[r2SCAN molecular dynamics] clean Pt(111), one impact of a neutral 4 eV Xe atom, approach at 45° from perpendicular, extrapolated incoming path passing two first-layer Pt atoms at 1.53 and 1.54 Å, target temperature 0 K, depth increasing inward from the highest host atom (remark: one trajectory, not a mean): Ek(projectile) at t = 148.3 fs = 2.12 eV, Ek(projectile) at t = 172.3 fs = 2.04 eV, Ek(projectile) at t = 244.3 fs = 2.49 eV, Ek(projectile) at t = 316.3 fs = 2.56 eV, Ek(projectile) at t = 352.3 fs = 2.54 eV, Ek(projectile) at t = 424.3 fs = 2.48 eV
[r2SCAN molecular dynamics] clean W(100), one impact of a neutral 15 eV He atom, normal incidence, impact parameters 1.08 Å to top-layer W and 1.44 Å to W at depth 1.5 Å, slab at 0 K, depth measured from the topmost host atom, positive inward (remark: one trajectory, not a mean): Ek(projectile) at t = 16.4 fs = 9.42 eV, Ek(projectile) at t = 19.9 fs = 5.58 eV, Ek(projectile) at t = 28.6 fs = 1.78 eV, Ek(projectile) at t = 32.7 fs = 8.73 eV, Ek(projectile) at t = 41.2 fs = 12.21 eV, Ek(projectile) at t = 46.5 fs = 12.30 eV
[r2SCAN molecular dynamics] (100)-oriented Si slab with a 2×1 reconstruction and every dimer atom singly terminated by F, one impact of a neutral 15 eV Ar atom, incident along the normal, aimed at a point 0.1 Å from the highest atom, which is F, on a line that passes 0.11 Å from F 1.5 Å above the top and 0.60 Å from Si at the top, slab at 0 K, depths below the host's highest atom, negative above it (remark: the total energy wasn't well conserved; one trajectory, not a mean): Ek(projectile) at t = 111.6 fs = 0.13 eV, Ek(projectile) at t = 153.6 fs = 0.10 eV, Ek(projectile) at t = 237.6 fs = 0.00 eV, Ek(projectile) at t = 279.6 fs = 0.14 eV, Ek(projectile) at t = 321.6 fs = 0.49 eV, Ek(projectile) at t = 399.6 fs = 0.50 eV